We ran HISS on interstitial H near the interface of SiO$_2$ with the ±c faces of 4H-SiC (1.0 Å into the 4H-SiC from interface 1, the Si face, (0001), of 4H-SiC against SiO2, bonded to 1 C + 1 Si at charge +1, bonded to 3 Si at charge -1) (remark: one site in one model; a metastable level in HSE06; the same calculation in HSE06 missed its lab check) and found that its transition level above valence band of 4H-SiC (+1/0) is 2.88 eV.